Computed values

When Zn2CdBeS4 (Cm) is calculated with PBEsol, the low-frequency dielectric constant is 9.1.

When Sr2CdO2ClBr (I4mm) is calculated with r2SCAN, the low-frequency dielectric constant is 18.6.

We ran r²SCAN+D3(BJ)-ATM on GaKO2 (P63/mmc) (on the lattice of KScO2) and found that its low-frequency dielectric constant is 18.8.

We ran PBEsol on ordered Sc0.6Ga0.2Al0.2N (R3m) (-1.5% uniaxial strain along [0001]) and found that its low-frequency dielectric constant is 12.0.

When SnCdNa2Se4 (I-4) is calculated with PBEsol, the low-frequency dielectric constant is 8.9.

When ordered BeSe0.5Te0.5 (P-4m2) is calculated with SG4, the low-frequency dielectric constant is 8.4.

We ran r2SCAN on ScF3 (P-3m1) and found that its low-frequency dielectric constant is 17.7.

When InCd2NaSe2S2 (Fmm2) is calculated with r2SCAN, the low-frequency dielectric constant is 8.5.

We ran r2SCAN on ordered Zn0.2Cd0.8S0.6Te0.4 (P1) (remark: doubtful) and found that its low-frequency dielectric constant is 10.3.

When CsCuCdS2 (Cmme) is calculated with PBEsol, the low-frequency dielectric constant is 12.0.

When pyrochlore Lu2Hf2O7 (Fd-3m) is calculated with r2SCAN, the low-frequency dielectric constant is 58.1.

When Mg2Cd3S5 (R3m) (at 0.5 GPa) is calculated with PBEsol, the low-frequency dielectric constant is 8.2.

We ran PBEsol on MgCd5Se6 (C222) (remark: doubtful) and found that its low-frequency dielectric constant is 10.4.

When MgCs2I3Cl (Immm) is calculated with r2SCAN, the low-frequency dielectric constant is 8.3.

We ran PBEsol on Pb2CsF5 (I4/mmm) (+1.6% uniaxial strain along [100]) and found that its low-frequency dielectric constant is 21.3.

We ran r2SCAN on AlAu2AsS4 (P1) (remark: doubtful: it relaxed to a cell whose proportions differ from the given one's by over 8%) and found that its low-frequency dielectric constant is 8.5.